Within PET-OMAD-S (machine-learned potential), Cd2 Hg1 Mg2 Te6 Zn1 (P1) is found to have a volume of 32.9 Å³/atom.

Within SevenNet-0 (machine-learned potential), Bi1 K2 O6 Ta1 (P4/mmm) (P = 10 GPa) is found to have a volume of 13.3 Å³/atom.